We ran r2SCAN on PBEsol geometries on Al lattice sites left vacant at random in AlZr<sub>3</sub> (space group Pm-3m) (5.8 per 100 lattice sites, or 23% of the Al sites) and found that its density of states at the Fermi level is 0.76 states/(eV atom).

We ran LDA on PBEsol geometries on nickel atoms randomly occupying aluminum lattice sites in scandium trialuminide (space group Pm-3m) (2.9 per 100 lattice sites, or 4% of the Al sites) and found that its density of states at the Fermi level is 0.33 states/(eV atom).

We ran LDA on PBEsol geometries on rhenium atoms randomly occupying molybdenum lattice sites in molybdenum (space group Im-3m) (25.0 per 100 lattice sites) and found that its density of states at the Fermi level is 0.85 states/(eV atom).

When ruthenium atoms randomly occupying aluminum lattice sites in ruthenium aluminide (space group Pm-3m) (11.8 per 100 lattice sites, or 24% of the Al sites, begun with parallel moments) is calculated with LDA on PBEsol geometries, the density of states at the Fermi level is 0.73 states/(eV atom).

When fluorine atoms randomly occupying rhodium lattice sites in rhodium (space group Fm-3m) (12.0 per 100 lattice sites) is calculated with r2SCAN on PBEsol geometries (remark: the lattice partly rebuilt itself on relaxing), the density of states at the Fermi level is 1.2 states/(eV atom).

We ran PBEsol on rescaled r2SCAN geometries on a free-standing wire, 0.63 nm across and running along [100], of ditantalum silicide (space group I4/mcm) (12 atoms per repeat, as Ta8Si4) and found that its density of states at the Fermi level is 0.832 states/(eV atom).

We ran DFT-PBEsol on zinc atoms randomly occupying copper lattice sites in copper (space group Fm-3m) (12.0 per 100 lattice sites) and found that its density of states at the Fermi level is 0.29 states/(eV atom).

We ran PBEsol on rescaled r2SCAN geometries on a free-standing 1.9 nm thick (0001) film of VSi2 (space group P6222) (9 atomic layers) and found that its density of states at the Fermi level is 0.692 states/(eV atom).

We ran LDA on PBEsol geometries on the amorphous phase of Ta<sub>48</sub>Al<sub>12</sub>N<sub>40</sub> (melt-quenched) (remark: a learned potential made the glass) and found that its density of states at the Fermi level is 0.38 states/(eV atom).

When a freestanding (0001) thin film (t = 1.12 nm) of rhenium (space group P6<sub>3</sub>/mmc) (5 atomic layers) is calculated with DFT-r2SCAN, the density of states at the Fermi level is 0.762 states/(eV atom).

We ran DFT-PBEsol on disorder due to antisite defects in titanium monosilicide (space group Pnma) (long-range order parameter 0.90, where 1 is ordered and 0 random, begun with parallel moments) (remark: relaxed without spin) and found that its density of states at the Fermi level is 0.49 states/(eV atom) and its energy above the perfect crystal is 0.143 eV/atom.

When a free-standing wire, 0.47 nm across and running along [100], of hafnium disilicide (space group Cmcm) (4 atoms per repeat, as HfSi3) is calculated with PBEsol on rescaled r2SCAN geometries, the density of states at the Fermi level is 0.471 states/(eV atom).

When a free-standing wire, 0.78 nm across and running along [100], of trimolybdenum silicide (space group Pm-3n) (16 atoms per repeat, as Mo12Si4) is calculated with PBEsol on rescaled r2SCAN geometries, the density of states at the Fermi level is 1.22 states/(eV atom).

When a free-standing 1.11 nm thick (10-11) film of Ti (space group P63/mmc) (10 atomic layers, both faces Ti-terminated and cut 0.37 Å above the next layer) is calculated with PBEsol on rescaled r2SCAN geometries (remark: functionals differ widely on its moments), the density of states at the Fermi level is 1.44 states/(eV atom).

When bromine atoms randomly occupying tungsten lattice sites in tungsten (space group Im-3m) (3.0 per 100 lattice sites) is calculated with DFT-PBEsol, the density of states at the Fermi level is 0.43 states/(eV atom).

When a free-standing wire, 0.64 nm across and running along [100], of palladium monosilicide (space group Pnma) (12 atoms per repeat, as Pd6Si6) is calculated with RPBE on rescaled r2SCAN geometries, the density of states at the Fermi level (broadened, with the Fermi level inside its gap) is 0.534 states/(eV atom).

We ran LDA on PBEsol geometries on gallium atoms randomly occupying silicon lattice sites in nickel monosilicide (space group Pnma) (12.0 per 100 lattice sites, or 24% of the Si sites) (remark: a cell changed shape, which a film might not allow) and found that its density of states at the Fermi level is 0.25 states/(eV atom).

When a free-standing wire, 1.23 nm across and running along [001], of titanium disilicide (space group Cmcm) (30 atoms per repeat, as Ti10Si20) is calculated with DFT-r2SCAN, the density of states at the Fermi level is 0.364 states/(eV atom).

When molybdenum atoms randomly occupying aluminum lattice sites in copper dialuminide (space group I4/mcm) (6.2 per 100 lattice sites, or 9% of the Al sites) is calculated with DFT-PBEsol, the density of states at the Fermi level is 0.38 states/(eV atom).

We ran DFT-r2SCAN on a free-standing wire, 2.33 nm across and running along [100], of nickel monoaluminide (space group Pm-3m) (104 atoms per repeat, as Al52Ni52) and found that its density of states at the Fermi level is 0.452 states/(eV atom).

We ran DFT-r2SCAN on a free-standing wire, 0.6 nm across and running along [110], of tantalum carbide (space group Fm-3m) (8 atoms per repeat, as Ta4C4) (remark: magnetic here, unlike the bulk, perhaps spuriously) and found that its density of states at the Fermi level is 0.0896 states/(eV atom).

We ran DFT-r2SCAN on a freestanding (100) thin film (t = 1.24 nm) of triniobium aluminide (space group Pm-3n) (9 atomic layers, both faces Al/Nb-terminated) (remark: magnetic here, unlike the bulk, perhaps spuriously; functionals differ widely on its moments) and found that its density of states at the Fermi level is 1.04 states/(eV atom).

We ran DFT-PBEsol on fluorine atoms randomly occupying carbon lattice sites in tungsten carbide (space group P-6m2) (11.8 per 100 lattice sites, or 24% of the C sites) (remark: many defects may have changed form on relaxing) and found that its density of states at the Fermi level is 0.31 states/(eV atom).

When amorphous Mo54N36O10 (melt-quenched) is calculated with LDA on PBEsol geometries (remark: not fully relaxed; a learned potential made the glass), the density of states at the Fermi level is 0.48 states/(eV atom).

We ran r2SCAN on PBEsol geometries on antimony atoms randomly occupying ruthenium lattice sites in ruthenium (space group P6<sub>3</sub>/mmc) (12.0 per 100 lattice sites) and found that its density of states at the Fermi level is 0.80 states/(eV atom).

We ran LDA on PBEsol geometries on the amorphous phase of Ta<sub>54</sub>Ti<sub>36</sub>N<sub>10</sub> (melt-quenched) (remark: a learned potential made the glass) and found that its density of states at the Fermi level is 0.98 states/(eV atom).

When a free-standing wire, 1.24 nm across and running along [0001], of palladium silicide (space group P-62m) (30 atoms per repeat, as Pd20Si10) is calculated with PBEsol on rescaled r2SCAN geometries, the density of states at the Fermi level is 0.251 states/(eV atom).

When a freestanding (001) thin film (t = 1.17 nm) of tantalum arsenide (space group I4<sub>1</sub>md) (8 atomic layers, unlike faces with the top one Ta-terminated, with 8.4 H atoms/nm² adsorbed in an ordered layer on the top face) is calculated with PBEsol + non-self-consistent spin-orbit coupling on rescaled r2SCAN geometries, the density of states at the Fermi level (per atom of the conductor) is 0.516 states/(eV atom).

We ran RPBE on rescaled PBEsol geometries on a freestanding (100) thin film (t = 2.94 nm) of nickel (space group Fm-3m) (17 atomic layers) and found that its density of states at the Fermi level is 1.74 states/(eV atom).

When a freestanding (001) thin film (t = 2.95 nm) of niobium arsenide (space group I4<sub>1</sub>md) (20 atomic layers, unlike faces with the top one Nb-terminated, with 8.3 F atoms/nm² adsorbed in an ordered layer on the top face) is calculated with RPBE on rescaled r2SCAN geometries, the density of states at the Fermi level (per atom of the conductor) is 0.276 states/(eV atom).

When the amorphous phase of LaSi<sub>2</sub> (melt-quenched) is calculated with LDA on PBEsol geometries (remark: a learned potential made the glass), the density of states at the Fermi level is 0.47 states/(eV atom) and the energy above the I41/amd crystal is 0.256 eV/atom.

We ran PBEsol on rescaled r2SCAN geometries on a free-standing wire, 0.42 nm across and running along [0001], of Al<sub>3</sub>Ni<sub>2</sub> (space group P-3m1) (5 atoms per repeat, as Al3Ni2) (remark: run without spin, though it may be magnetic) and found that its density of states at the Fermi level is 0.822 states/(eV atom).